Simulation summary

PET-OMat-S (machine-learned potential) predicts that CaHgSn₂ (space group P4/mmm) has a bulk modulus of 41 GPa.